{"formula": "amorphous HfO2 with 6.7 OH per nm²", "case": "reaction [C6H6N]* + MoCl5 → Cl* + [C6H6N]MoCl4 at a full inhibitor layer of aniline (bound by aniline + OH* → C6H6N* + H2O; 4.2 per nm²), less one molecule per cell,, 1.19 nm² cell", "xc": "r2SCAN+rVV10", "remark": "one patch of a glass that a learned potential made", "QTAIM charge of the reacting Hf atom at the transition state [e]": 2.67, "QTAIM charge of the reacting N atom at the transition state [e]": -1.34, "QTAIM charge of the reacting Mo atom at the transition state [e]": 1.89, "QTAIM charge of the reacting Cl atom at the transition state [e]": -0.67}